Simulation summary

crystal	symmetry	system	theory	remark	result
TaNb4Ga3	I4/mcm	interstitial N	r2SCAN	-	interstitial nitrogen binding energy 0.97 eV; ΔV on adding one N atom 10.6 Å3; net cell magnetic moment change ΔM for one added N atom 0.00 μ_B
FeGa	R-3m	interstitial N	r2SCAN	-	interstitial nitrogen binding energy -1.18 eV; ΔV on adding one N atom 7.7 Å3; net cell magnetic moment change ΔM for one added N atom 0.27 μ_B
SrAg9Ga2	I41/amd	interstitial N	r2SCAN	-	interstitial nitrogen binding energy -0.90 eV; ΔV on adding one N atom 4.7 Å3; net cell magnetic moment change ΔM for one added N atom 0.00 μ_B
Nb3Ge2	P4/mbm, #127	N interstitial defect (N_{i})	r2SCAN	-	interstitial nitrogen binding energy 0.43 eV; ΔV on adding one N atom 6.1 Å3; net cell magnetic moment change ΔM for one added N atom 0.00 μ_B
rutile SnO2	-	N interstitial defect (N_{i})	r2SCAN	-	interstitial nitrogen binding energy -5.22 eV; ΔV on adding one N atom 10.1 Å3; net cell magnetic moment change ΔM for one added N atom 1 μ_B
Hg2SnSiP4	I-4, #82	N interstitial defect (N_{i})	r2SCAN	with the framework broken	interstitial nitrogen binding energy -1.12 eV
Y3AlN	Pm-3m, #221	native N interstitial (N_{i})	r2SCAN	-	interstitial nitrogen binding energy 1.79 eV; ΔV on adding one N atom 3.2 Å3; net cell magnetic moment change ΔM for one added N atom 0.00 μ_B
Ti2SiC	P63/mmc, #194	N interstitial defect (N_{i})	PBEsol	sensitive to the k-mesh	interstitial nitrogen binding energy 1.24 eV
CuGe64	R-3m	interstitial N	r2SCAN	with the framework broken	interstitial nitrogen binding energy -0.95 eV
Hg2ZnSe3	Cc	interstitial N	r2SCAN+rVV10	-	interstitial nitrogen binding energy -3.13 eV; ΔV on adding one N atom 9.2 Å3; net cell magnetic moment change ΔM for one added N atom 1.07 μ_B
Sc3Ge4	Cmcm, #63	N interstitial defect (N_{i})	r2SCAN	-	interstitial nitrogen binding energy 0.59 eV; ΔV on adding one N atom 12.7 Å3; net cell magnetic moment change ΔM for one added N atom 0.00 μ_B
TaRh5Ga4	P4/mmm	interstitial N	r2SCAN	-	interstitial nitrogen binding energy 1.22 eV; ΔV on adding one N atom 6.7 Å3; net cell magnetic moment change ΔM for one added N atom 0.00 μ_B